Calculated properties

InGaZnO4 (P2/m), Si on Ga's site next to interstitial O, Ga and Zn ordered in rows, charge +1, on the O site with 1 Ga at 1.94 Å and 3 In at 2.21 to 2.23 Å
functional: r²SCAN
Bader partial charge q on one indium atom lying 3.1 Å from the defect center: 1.96 e
avg. Bader charge (2 O sites, 3.4 Å from defect center): -1.28 e
Bader partial charge q on one gallium atom lying 3.5 Å from the defect center: 1.93 e
avg. Bader charge (2 In sites, 3.5 Å from defect center): 1.95 e
avg. Bader charge (2 Zn sites, 3.8 Å from defect center): 1.33 e

chlorine–zirconium neutral-atom pair in isolation, zero of energy at infinitely separated atoms, lowest electronic state obtained
functional: scalar-relativistic CCSD(T)
remark: not checked against measurements; less sure, as one determinant describes the pair poorly
V(r = 1.8 Å): -0.581 eV
V(r = 2 Å): -3.582 eV

amorphous phase of In-Ga-Zn-O with 5:1:6 cation stoichiometry, In atom (bonded to 4 O at 2.04 to 2.12 Å), defect-free, melt-quenched sample 4
functional: LAK on r²SCAN geometries
remark: such values missed their lab check, which had only other elements; a learned potential made the glass; the sign means little, as η is near 1
indium-115 quadrupolar coupling C_Q: -229 MHz

an isolated pair of neutral Ni and Sn atoms, lowest electronic state found, head-on collision, by centre-of-mass energy
functional: scalar-relativistic PBE0
remark: not checked against measurements
apsis of the collision at 1000 eV: 0.619 Å
apsis of the collision at 3000 eV: 0.4475 Å

ordered InAs0.25P0.75 (P-43m), oxygen substitutional on phosphorus (O_P), ordered phase of the alloy
functional: HSE
remark: a charge may not be stable; this method missed its lab check
lowest stable net charge: -1 e

SiCl3_ad → SiCl2_ad + Cl_ad on IrSi (011) (Si-terminated, axes b < a < c)
functional: rev-vdW-DF2
remark: this method missed its lab check
energy barrier for the surface reaction from the adsorbed initial state: 0.02 eV

L12 TaIr3 (Pm-3m), r2SCAN structure
functional: r²SCAN+SOC + Boltzmann transport with a constant relaxation time
remark: the same calculation in r2SCAN missed its lab check on Hall coefficients for a constant mean free path
weak-field ordinary Hall coefficient at 295 K: 3.04 ×10⁻¹⁰ m³/C

perovskite SrZrO3, (001) film at 0% biaxial strain, space group Pnma, pseudocubic axes a ≤ b, single domain at 0 K and fixed strain
functional: DFT-LDA
remark: not checked against measurements
lowest principal value of the static dielectric constant κ: 31.5
intermediate principal static dielectric constant: 32.9
largest eigenvalue of the static dielectric tensor: 36.1